First-principles data

r²SCAN gives Tl4InI5 in Immm, No. 71 a computed lowest direct band-gap energy E_dir of 2.068 eV.
GGA-PBEsol gives CoNi3Ag2Al6 in I4mm, No. 107 a longitudinal wave speed cL in a polycrystal of 5.850 km s⁻¹, a S-wave velocity of the polycrystalline material of 2.985 km s⁻¹ and an elastic Debye temperature θD of 423.0 K.
optB88-vdW gives a (111) slab of face-centered cubic Pd (film 13.4 angstroms in thickness) a surface energy of 1.66 J/m^2. In the lab, Pd (fcc, Fm-3m) shows a mean surface energy of 2.1 J/m².
MACE-MPA-0 (machine-learned potential) predicts that Sn2Ge3Se2Te3 in R3m, No. 160 has a frequency of the lowest Γ-point optical mode (negative values denote imaginary frequencies) of 27.37 cm⁻¹.
r2SCAN+D3(BJ)-ATM gives the (010) surface of InAlTe3 in Cc (19.3 Å film) a CBM depth below vacuum of 4.13 eV.
r²SCAN predicts that Y2Zn3Ge in Fmmm, No. 69 has a density of states within about 0.4 eV of the Fermi energy of 0.488 states/eV per atom.
BEEF-vdW predicts that a neutral interstitial carbon atom in CuMn2Ge2 in Pmma, No. 51 (30-atom supercell, referenced to the pure elements) (remark: doubtful: it includes the strain energy of another functional's geometry) has a defect formation energy of 2.14 eV.
GGA-PBEsol gives a (010) slab of Cs2In2As2O in C2/m, No. 12 (film 6.5 angstroms in thickness) a CBM depth below vacuum of 3.10 eV.
r²SCAN predicts that RuCu3Al8 in Pm-3m, No. 221 has a lattice parameter a of 5.775 Å.
GGA-PBEsol predicts that a neutral vacant zinc site in Ca4ZnAl in P4/mmm, No. 123 (supercell size: 24 atoms) has a density of states within about 0.4 eV of the Fermi energy of 0.823 states/eV per atom.
HSE12s gives a (110) slab of MgAu2Bi in P4/mmm, No. 123 (film 12.1 angstroms in thickness) an E_vac − EF of 4.20 eV.
rev-vdW-DF2 predicts that P substituting for Se in Hf2SnS5Se in P3m1 (1 in 4) has a substitutional energy of 2.08 eV.